Within r2SCAN+rVV10, a neutral Hf vacancy (next to 3 C and 3 N) in CrHfCN (P3m1) (48-atom cell) is found to have a N(E) within ~0.4 eV of E<sub>F</sub> of 0.248 states/eV per atom, a spin polarization P close to the Fermi level of 71.01 %, a cell spin magnetic moment of 29.72 μ_B and a largest on-site spin moment of 2.495 μ_B.